Calculated properties

With r2SCAN meta-GGA, we obtain for a silicon monovacancy near the interface of Al2O3 with the (001) face of silicon (in Si, 8.6 Å from interface 1 (upper Si(001) face in contact with Al2O3), site coordinated by 4 Si) (remark: one site in one model; a nearby site is lower; a lower state of another sort isn't counted; the defect moves or rebonds away from this site; the same calculation in HSE06 missed its lab check) an effective correlation energy U (charge 0) of 0.36 eV and an effective correlation energy U (charge -1) of 0.41 eV.